* aqueous-phase Si–N bond breaking by HF in silicon nitride modeled by the Si(NH₂)₂(OH)-NHSiH₃ cluster, with 6 extra explicit water molecules and 1 M etchant, via an associative route: ωB97M-V/SMD//B3LYP-D4 (remark: this method missed its lab check; in ωB97M-V/SMD it lies below a neighboring minimum, so is no barrier from that side) Gibbs energy of the sixth transition state relative to the separated reactants (H transfer, 25 °C) -37.4 kJ/mol